First-principles data

Task: estimate the PBEsol result for GaMg2 (space group P4/nmm).
Answer: DOS within ~0.2 eV of EF 0.339 states/eV per atom, intraband plasma frequency ωp (isotropic average) 6.420 eV, intraband plasma frequency ωp (E ∥ ab) 7.198 eV, unscreened plasma frequency along c 4.478 eV, product of resistivity and electron mean free path, averaged over directions 11.87 10⁻¹⁶ Ω m² and basal-plane ρλ 9.815 10⁻¹⁶ Ω m²

Task: estimate the HSE06 result for SnIn (space group P21/m).
Answer: DOS within ~0.2 eV of EF 0.398 states/eV per atom and mean carrier speed at the Fermi energy 12.90 10⁵ m/s

Q: What does PBEsol give for niobium (space group Fddd) (pressurized to 3 GPa)?
A: The DOS within ~0.2 eV of EF is 1.083 states/eV per atom and the mean carrier speed at the Fermi energy is 5.749 10⁵ m/s.

Q: What does HSE06 give for MAX-phase GaZr2C?
A: The DOS within ~0.2 eV of EF is 0.246 states/eV per atom.

Task: estimate the r2SCAN result for Mn3Rh (space group Pm-3m) (+2.25% biaxial strain in the (001) plane, other dimensions held).
Answer: DOS within ~0.2 eV of EF 1.207 states/eV per atom, mean carrier speed at the Fermi energy 2.894 10⁵ m/s, spin polarization P close to the Fermi level 31.76 % and largest local magnetic moment (spin contribution) 3.040 μB
When unstrained Mn3Rh (cubic, Pm-3m) is measured, the ordered moment is 3.5 μB (for Mn, 4.2 K).

Task: estimate the HSE06 result for Lu2AsBi (space group R-3m) (-1.2% (0001) biaxial strain).
Answer: DOS within ~0.2 eV of EF 0.126 states/eV per atom, strain-induced change in total energy 2.922 meV atom⁻¹ and direction-averaged in-plane stress σip (positive for tension) -1.491 GPa

Q: What does HSE06 give for RhVNb2 (space group P4/mmm) (+1.5% (001) biaxial strain)?
A: The DOS within ~0.2 eV of EF is 0.590 states/eV per atom, the mean carrier speed at the Fermi energy is 3.783 10⁵ m/s, the strain-induced change in total energy is 8.167 meV atom⁻¹ and the direction-averaged in-plane stress σip (positive for tension) is 5.650 GPa.

Task: estimate the HSE06 result for Ba2ScO3 (space group Immm).
Answer: DOS within ~0.2 eV of EF 0.105 states/eV per atom

Task: estimate the BEEF-vdW result for FeBaO3 (space group Pm-3m) (-0.75% (001) biaxial strain).
Answer: DOS within ~0.2 eV of EF 0.242 states/eV per atom, spin polarization P close to the Fermi level -14.11 %, largest local magnetic moment (spin contribution) 2.947 μB, strain-induced change in total energy 1.066 meV atom⁻¹ and direction-averaged in-plane stress σip (positive for tension) -1.739 GPa

Q: What does r2SCAN give for Ni2SrB2N (space group I4/mmm)?
A: The DOS within ~0.2 eV of EF is 0.498 states/eV per atom, the intraband plasma frequency ωp (isotropic average) is 4.473 eV, the intraband plasma frequency ωp (E ∥ ab) is 4.643 eV, the unscreened plasma frequency along c is 4.114 eV, the product of resistivity and electron mean free path, averaged over directions is 11.24 10⁻¹⁶ Ω m² and the basal-plane ρλ is 10.79 10⁻¹⁶ Ω m².

Task: estimate the PBEsol result for Al2InIr3 (space group P4/mmm) (lattice parameters set to Ni3InAl2 values).
Answer: DOS within ~0.2 eV of EF 0.236 states/eV per atom, intraband plasma frequency ωp (isotropic average) 4.765 eV, intraband plasma frequency ωp (E ∥ ab) 4.977 eV, unscreened plasma frequency along c 4.311 eV, product of resistivity and electron mean free path, averaged over directions 19.25 10⁻¹⁶ Ω m² and basal-plane ρλ 17.81 10⁻¹⁶ Ω m²

Task: estimate the PBEsol result for HfNb3CN3 (space group I4mm).
Answer: DOS within ~0.2 eV of EF 0.451 states/eV per atom, Voigt–Reuss–Hill shear modulus 167.9 GPa, modulus of elasticity (Hill average) 427.4 GPa, stiffness matrix element C11 696.7 GPa, stiffness matrix element C12 127.1 GPa and stiffness matrix element C13 136.8 GPa

Q: What does LDA (VWN) give for TiZrSn2As2 (space group P4mm)?
A: The DOS within ~0.2 eV of EF is 0.490 states/eV per atom.

Task: estimate the HSE06 result for ZnPd2Ti (space group I4/mmm).
Answer: DOS within ~0.2 eV of EF 0.227 states/eV per atom and mean carrier speed at the Fermi energy 3.194 10⁵ m/s

Task: estimate the PBEsol result for VZr2HfN4 (space group P2/m).
Answer: DOS within ~0.2 eV of EF 0.408 states/eV per atom, spin polarization P close to the Fermi level 5.69 % and largest local magnetic moment (spin contribution) 0.991 μB

Task: estimate the r2SCAN result for Sc2PSe (space group P4/mmm) (lattice parameters set to Sc2AsSe values).
Answer: DOS within ~0.2 eV of EF 0.398 states/eV per atom, mean carrier speed at the Fermi energy 6.259 10⁵ m/s, intraband plasma frequency ωp (isotropic average) 4.654 eV, intraband plasma frequency ωp (E ∥ ab) 4.633 eV, unscreened plasma frequency along c 4.695 eV and product of resistivity and electron mean free path, averaged over directions 15.45 10⁻¹⁶ Ω m²

Q: What does r2SCAN+rVV10 give for V2SSe2Te (space group P3m1)?
A: The DOS within ~0.2 eV of EF is 0.553 states/eV per atom, the spin polarization P close to the Fermi level is 79.23 % and the largest local magnetic moment (spin contribution) is 1.483 μB.

Q: What does HSE06 give for V3WZr2 (space group R-3m)?
A: The DOS within ~0.2 eV of EF is 0.962 states/eV per atom.

Task: estimate the OFR2 result for WMoRuPt (space group Pmmm) (on the lattice of NbMoRuPt).
Answer: DOS within ~0.2 eV of EF 0.571 states/eV per atom and mean carrier speed at the Fermi energy 5.701 10⁵ m/s

Q: What does r2SCAN give for rock-salt tantalum carbide (space group Fm-3m) (-0.5% (110) biaxial strain)?
A: The DOS within ~0.2 eV of EF is 0.297 states/eV per atom, the mean carrier speed at the Fermi energy is 10.01 10⁵ m/s, the strain-induced change in total energy is 1.124 meV atom⁻¹ and the direction-averaged in-plane stress σip (positive for tension) is -3.362 GPa.

Task: estimate the HSE12s result for MoRuAu (space group I4mm).
Answer: DOS within ~0.2 eV of EF 0.765 states/eV per atom and mean carrier speed at the Fermi energy 3.032 10⁵ m/s

Task: estimate the WC result for Nb2IrZn (space group P4/mmm).
Answer: DOS within ~0.2 eV of EF 0.783 states/eV per atom and mean carrier speed at the Fermi energy 4.434 10⁵ m/s

Task: estimate the MVS result for L12 FePd3 (space group Pm-3m).
Answer: DOS within ~0.2 eV of EF 0.516 states/eV per atom, spin polarization P close to the Fermi level -46.21 % and largest local magnetic moment (spin contribution) 3.533 μB
As measured, it has an ordered moment of 3.1 μB (ordered, for Fe).

Task: estimate the LDA result for Mg2ZnNi (space group P4/mmm).
Answer: DOS within ~0.2 eV of EF 0.369 states/eV per atom